DFT results

Calculations on a bilayer of GaSe-type GaInSe2 (Se-In-Ga-Se from the bottom) on ZrSe2 in AbC BccB stacking (sites lettered from the bottom, anions in capitals, strained to a common lattice) with r²SCAN+rVV10 (remark: not checked against measurements) yield an energy relative to AbC AbbA stacking of 11.45 meV per unit cell, an interlayer distance between facing atomic planes of 3.219 angstrom, a potential step ΔV (upper minus lower vacuum) of 288.3 mV, an ω_shear (rigid layers) of 11.2 cm^-1, a wavenumber of the rigid-layer breathing mode of 27.1 cm^-1 and a net electron gain of the top layer from the bottom layer of 0.09 ×10¹² cm⁻².